Calculated properties

fluorinated anatase TiO2(101), with 10.3 F per nm², reaction Ti* + 4 F* + 2 SiH4(g) → Ti vacancy + TiH2F2(g) + 2 SiH3F(g) at a top Ti atom (originally bonded to 4 O and 2 F), 1.16 nm² cell
functional: rev-vdW-DF2//r2SCAN+rVV10
remark: r2SCAN+rVV10 missed its lab check on which materials etch
total reaction energy per atom removed: 4.90 eV

diamond-cubic germanium, defect pair of a substitutional Bi atom and a substitutional S atom (BiGe–SGe), at the measured lattice, charge 0, spin 1/2, about Cs symmetry, nucleus: Ge with 4 Ge at 2.45 Å, 4.0 Å from the atom with the most spin, mean of 2 alike
functional: r2SCAN on HSE06 geometries
remark: this charge is never the stable one; sensitive to the k-mesh
local spin population from Voronoi analysis: 0.039 electrons